First-principles data

Crystal & Symmetry & Case & Theory & Remark & Result \\
\hline
reaction NH2* → NH* + H* on Ru(0001) precovered with 9.8 NH per nm² & - & in-plane cell area 1.02 nm² & rev-vdW-DF2 & this method missed its lab check on clean surfaces' barriers; the barrier may be too high, as the path starts above the reactants' lowest state & Ea of the reverse step, with the products adsorbed apart as the reference 1.07 eV; change in transition-state energy from the clean surface, with both energies relative to the gas 1.22 eV \\
iodine transfer from adsorbed SiIN(C(CH3)(NCH3))(CH3) to the Si-terminated (111) face of CoSi2 (forming SiN(C(CH3)(NCH3))(CH3)* + I*) & - & - & rev-vdW-DF2 & - & length of the breaking Si-I bond in the transition state 3.16 Å; imaginary frequency of the transition state (magnitude, rigid slab) 28 cm⁻¹; q_Bader(ads) at the TS -0.31 e; change in forward activation energy on including zero-point energy -0.02 eV \\
amorphous In-Ga-O with In:Ga = 1:1 & - & O atom (bonded to 1 In and 2 Ga; to 2 In and 2 Ga without the defect; 1.88 Å from the defect) at interstitial H (charge -1; as a hydroxyl; nearest metals In at 2.4 Å, In at 2.5 Å, Ga at 2.8 Å, In at 2.9 Å and In at 3.0 Å) & r2SCAN meta-GGA & not checked against measurements; a learned potential made the glass; it may ionize in a larger cell; metals trap two of the electrons, and in HSE06 such forms are almost never as stable as charge +1; includes a lasting rearrangement of the glass; without the cell's charged background, about 0.2 eV higher per unit of positive charge; with the core hole its sign may differ & O 1s BE shift (initial state only) vs. mean O BE of the defect-free film -0.16 eV; initial-state O 1s core-level binding energy shift relative to the same atom in the defect-free structure -0.30 eV \\
AlHCl2 adspecies on the Al termination of Al3Ta(110) & - & - & rev-vdW-DF2 & this method missed its lab check & binding energy to the surface (negative if bound) -2.19 eV; ΔEf (vs. Al(s), HCl(g), H2(g)) -3.85 eV \\
SiF on the Si-terminated PtSi(011) surface (axes b < a < c) & - & - & rev-vdW-DF2 & - & net QTAIM charge on the adsorbate 0.50 e; ΔΦ upon adsorption (1 adsorbate per 1.58 nm²) 0.04 eV; wavenumber of the stiffest harmonic adsorbate mode 827 cm⁻¹ \\
the gas-phase addition Mo((CH3)3CN)2(N(CH3)2)2 + H2O → Mo((CH3)3CNH)((CH3)3CN)(N(CH3)2)2(OH) & - & - & r2SCAN-D4//ωB97X-D3(BJ) & not checked against measurements & ΔH‡(298 K) relative to separated reactants on the singlet surface 30.7 kJ/mol \\
MoAl12 & Im-3 & r2SCAN structure & HSE06 + Boltzmann transport with a constant mean free path & the same calculation in r2SCAN missed its lab check & apparent carrier concentration from the magnitude of the mean Hall coefficient at 295 K 1.07 ×10²² cm⁻³; μ_Hall/ℓ (T = 295 K, MFP ℓ in nm) 2.53 cm2/V·s \\
Ta segregated to the coincidence interface between Mo(001) and TiN(001) & - & 1 solute per 0.79 nm², 8:9 surface unit cell match, twist angle 45°, TiN strain -0.7% and -0.7% & DFT (PBEsol) & the same calculation in r2SCAN missed its lab check; an idealized interface, with no sites tried inside the TiN & Rice-Wang change in cleavage work per impurity atom (negative when embrittling), impurity left on the TiN side of the cleaved interface 5.30 eV \\
aqueous [La(NO3)(H2O)7]²⁺ & - & square antiprismatic, singlet, ligand bound by 1 O; ligand, in any protonation state: nitrate & ωB97M-V/SMD//B3LYP-D4 with no outer waters & - & HOMO eigenvalue -10.492 eV; LUMO energy level (E_LUMO, potentially a diffuse state) 0.278 eV; solvation energy ΔE_solv in implicit solvent -1065.3 kJ/mol; μ about the COM 24.21 D \\
gaseous Cu4(C9H18N3)2(hmds)2 (C9H18N3 has SMILES CCN(CC)C(=[N-])N1CCCC1) & - & from the crystal with space group P-1, 1 formula unit per primitive cell & rev-vdW-DF2 & - & molecular dipole moment 0.28 D; Cu-N bond length (avg.) 1.874 Å; mean bridged Cu-Cu distance 2.679 Å \\
initially bare bixbyite In2O3(111) surface at an adsorbed HCl coverage of 6.8 nm⁻² & - & surface area of 1.78 nm² per cell & HSE06//r2SCAN+rVV10 & a rebuilt layer, which a real surface needn't reach & vacuum level offset between the modified and unmodified surfaces (modified minus unmodified), referenced to the bulk-like region of the slab 1.52 eV \\
2×1 reconstruction of Si(100) saturated with one Cl per dimer atom, compared against amorphous SiO2 carrying 4.1 OH per nm² & - & initial uptake of SiH4 with no inhibitor, partial pressure of the precursor: 10 Pa & transition-state theory on HSE06-D3(BJ)//r2SCAN+rVV10 (no better than guessing on published processes) & r2SCAN+rVV10 missed its lab check on sticking probabilities; first steps on ideal surfaces, not a film's selectivity; one patch of a glass that a learned potential made; the limits are for a further step that takes 1 s or no time; the slab has a lower form; this approach missed its lab check on selectivity & lower bound of the common logarithm of the Cl-terminated Si to SiO2 uptake-rate ratio at T = 400 °C -8.1; lower bound of the common logarithm of the Cl-terminated Si to SiO2 uptake-rate ratio at T = 500 °C -8.7; lower bound of the common logarithm of the Cl-terminated Si to SiO2 uptake-rate ratio at T = 600 °C -9.2; upper limit of log10 selectivity (ratio of uptake rates) for Cl-terminated Si over SiO2 at 400 °C -1.3; upper limit of log10 selectivity (ratio of uptake rates) for Cl-terminated Si over SiO2 at 500 °C -1.0; upper limit of log10 selectivity (ratio of uptake rates) for Cl-terminated Si over SiO2 at 600 °C -0.8 \\
an adlayer of NH on Pt(111) & - & 1.29 nm² cell & RPBE//rev-vdW-DF2 & the surface itself rearranges; at best metastable in rev-vdW-DF2; lies above a mixture of thinner and denser layers in rev-vdW-DF2 & mean formation energy per adsorbate at 12.4 per nm², against NH3(g) and H2(g) 2.06 eV \\
gas-phase dissociative ionization e⁻ + Ta(NtBu)(OH) → Ta(OH)⁺ + NtBu + 2 e⁻ & - & - & r2SCAN-D4//ωB97X-D3(BJ) & not checked against measurements; a ground state's spin is unsure & Eth (thermochemical, 0 K) 12.77 eV \\
gas-phase dissociative ionization e⁻ + GaCl2(NEt2) → GaCl(NEt2)⁺ + Cl + 2 e⁻ & - & - & PBE0-D3(BJ)//ωB97X-D3(BJ) & not checked against measurements & Eth (thermochemical, 0 K) 10.98 eV \\
Rh & Fm-3m & Mg on Rh's site & RPBE & the same calculation in PBEsol missed its lab check & relaxation volume ΔV_rel 2.1 Å^3; dE_f/dε for biaxial strain in the (111) plane, tension positive -46 meV/%; strain coefficient of the formation energy for uniaxial stress along [100], tension positive -12 meV/% \\
amorphous oxide with a metal composition of In:Ga:Zn = 1:1:2 & - & In atom (neighbours O at 2.17, 2.24, 2.27, 2.31 and 2.37 Å; H at 1.76 Å; nearest metal In at 3.33 Å; 1.76 Å from the defect) at an O vacancy holding two H (charge 0; as two H on metals; the missing O was bonded to 2 In and 2 Zn; nearest metals Zn at 1.8 Å, In at 2.2 Å, In at 2.4 Å, Zn at 3.0 Å and Ga at 3.4 Å) & LAK on r2SCAN geometries & such values missed their lab check, which had only other elements; a learned potential made the glass & ¹¹⁵In quadrupole coupling C_Q (eQV_zz/h) -345 MHz; asymmetry ηQ of the quadrupole coupling tensor 0.38 \\
F atom loss from gaseous WH2F2 to form WH2F & - & - & PBE0-D3(BJ)//ωB97X-D3(BJ) & not checked against measurements; a ground state's spin is unsure & bond strength (BDE, 0 K) 5.68 eV \\
C & Fd-3m & uniaxial deformation normal to the (110) planes, Poisson effect suppressed & DFT (PBEsol) & - & tensile stress (true) at 1.2% extension 13.6 GPa; tensile stress (true) at 3% extension 32.1 GPa; tensile stress (true) at 6% extension 58.0 GPa; tensile stress (true) at 9% extension 78.6 GPa; tensile stress (true) at 12% extension 94.2 GPa; tensile stress (true) at 15% extension 105.5 GPa \\
fluorinated silica glass (SiOF) at 7 at.% F (simulated as Si36F8O68) & - & one NH3 molecule, bottleneck site of one supercell, within a ring formed by 10 Si and 10 O atoms, centred 1.72 Å from the closest atom of the undistorted network, shortest contact N···Si = 2.00 Å & r2SCAN on r2SCAN+rVV10 geometries & not checked against measurements; the glass is a bond-switching model & percolation barrier for permeation through the glass, measured from the free gas 0.46 eV; migration energy Em (deepest site to the peak of the lowest-barrier path across the glass) 0.71 eV \\
amorphous HfO2 film surface with an areal OH density of 6.7/nm² & - & (cyclopentadienyl)tris(dimethylamido)hafnium adsorbed on a full inhibitor layer of acetylacetone (enol) (bound by Hacac + OH* → C5H7O2* + H2O; 3.3 per nm²), less one molecule per cell,, A = 1.19 nm² per cell & ωB97M-V//r2SCAN+rVV10 & not checked against measurements; one patch of a glass that a learned potential made & non-dissociative adsorption energy (negative if bound) -0.83 eV \\
B3-type Al0.83Sc0.17N with Lu at 16.7% cation-site occupancy & - & cell and ions relaxed to zero stress, single Al32Sc8Lu8N48 SQS cell & DFT-LDA & not checked against measurements & unit-cell parameter a 4.533 Å \\
coherent periodic TiO2/GeO2 multilayer in the anatase structure with (001)-oriented layers & - & fully relaxed P21/m cell, repeat of 2 + 2 cation layers & DFT (PBEsol) & not checked against measurements & computed bandgap energy 2.20 eV \\
V_O defect in the interface region of a-SiO2 on a-InGaZnO4, interface model 2 & - & layer: amorphous InGaZnO4, distance from interface 2: 5.5 Å, bonded atoms: 3 Ga + 1 In & HISS & one site in one model; not converged with the cell's size; a lower structure may be missing; the same calculation in HSE06 missed its lab check & spacing of the (q/q−1) and (q+1/q) charge transition levels, U_eff = ε(q/q−1) − ε(q+1/q), at q = +1 -0.88 eV \\
bare β-Ga2O3(010) & - & reaction GaCl3(py)2* + 3 H* (on O) → Ga vacancy holding 3 H + GaCl3(py)2(g) (py = pyridine) at a top Ga atom (originally bonded to 3 O), 1.37 nm² cell & rev-vdW-DF2//r2SCAN+rVV10 & not checked against measurements; a state may be metastable; crowded by its periodic images; the surface is metastable, as it has a lower form & E_des of the etch product 2.50 eV \\
SrCu4As2 & R-3m & relaxed using the r2SCAN functional & r2SCAN with spin–orbit coupling + Boltzmann transport with a constant mean free path & not checked against measurements & Δρ⊥/ρ0 (orbital, averaged over three axes, Bλ = 100 T·nm) 0.93 %; Δρ⊥/ρ0 (orbital, averaged over three axes, Bλ = 1000 T·nm) 39 %; longitudinal orbital MR ratio [ρ(B) − ρ(0)]/ρ(0) at Bℓ = 100 T nm, three-axis mean 0.50 %; longitudinal orbital MR ratio [ρ(B) − ρ(0)]/ρ(0) at Bℓ = 1000 T nm, three-axis mean 19 % \\
Si at the Cu(111)/TiN(111) coincidence interface with Ti-terminated TiN & - & 1 solute per 0.66 nm², 4:3 surface unit cell match, twist angle 30°, TiN strain -2.4% and -2.4% & DFT (PBEsol) & the same calculation in r2SCAN missed its lab check; an idealized interface, with no sites tried inside the TiN; the conductor would break within itself first & Rice-Wang change in cleavage work per impurity atom (negative when embrittling), impurity left on the TiN side of the cleaved interface 0.63 eV \\
amorphous Si2N2O network & - & one H2O molecule, site of lowest insertion energy in one supercell, nearest atom of the unperturbed glass 2.35 Å from its center, tightest contact H–O 1.79 Å, thermal motion neglected & r2SCAN+rVV10 & a learned potential made the glass; for the intact gas, which may also react with the glass & harmonic wavenumber ν̃ of the highest-frequency guest mode in a rigid glass matrix 3580 cm⁻¹; 2nd largest harmonic wavenumber of the guest species with the host immobilized 3350 cm⁻¹; 3rd highest harmonic vibrational wavenumber of the guest in the rigid glass 1540 cm⁻¹; harmonic wavenumber ν̃ of the 4th highest guest mode in a rigid glass matrix 890 cm⁻¹; harmonic wavenumber ν̃ of the 5th highest guest mode in a rigid glass matrix 730 cm⁻¹; harmonic wavenumber ν̃ of the 6th highest guest mode in a rigid glass matrix 490 cm⁻¹ \\
the Rh vacancy on Rh/Si-terminated MnP-type RhSi(101) & - & top atoms shifted to the lowest form found in the cut's own cell & PBEsol + transition-state theory with r2SCAN vibrations & the same calculation in r2SCAN missed its lab check on pure metals' adatoms; a lower path may exist & log10[Dd (cm²/s)] along [010] at T = 300 °C -18.3; base-10 logarithm of the surface mass-transport coefficient δD in cm³ s⁻¹ in the [010] direction at 100 °C, stoichiometric material -52.4; base-10 logarithm of the surface mass-transport coefficient δD in cm³ s⁻¹ in the [010] direction at 300 °C, stoichiometric material -37.6; base-10 logarithm of the surface mass-transport coefficient δD in cm³ s⁻¹ in the [010] direction at 400 °C, stoichiometric material -33.4 \\
amorphous TiO2 film surface with an areal OH density of 4.1/nm² & - & reaction O-H* + Ru(acac)3 → O-Ru(acac)2* + Hacac (Ru(acac)3 = tris(acetylacetonato)ruthenium), A = 1.46 nm² per cell & rev-vdW-DF2//r2SCAN+rVV10 & r2SCAN+rVV10 missed its lab check on barriers; one patch of a glass that a learned potential made; the saddle covers only part of the step & transition-state energy relative to the separated reactants 0.03 eV \\
(30-35) boundary between twin-related grains of WC-type MoP & - & - & PBEsol + Landauer transport & the same calculation in r2SCAN missed its lab check on pure metals' clean boundaries & RA product 1.73 fΩ m²; mean probability of electron backscattering at the interface 55.9 %; conductance per area from the Landauer formula 0.3232 ×10¹⁵ S/m² \\
gas-phase oxidative addition Ru(C2H5)Cp(CO) + H2O → RuH(C2H5)Cp(OH)(CO) & - & - & transition-state theory with Eckart tunneling on ωB97M-V//ωB97X-D3(BJ) & this method missed its lab check on rates; may be far slower at low pressure & log10 of the fraction of collisions leading to reaction at 100 °C (high-pressure limit) -19.3; log10 of the fraction of collisions leading to reaction at 200 °C (high-pressure limit) -16.2; log10 of the fraction of collisions leading to reaction at 300 °C (high-pressure limit) -14.1; log10 of the fraction of collisions leading to reaction at 400 °C (high-pressure limit) -12.6 \\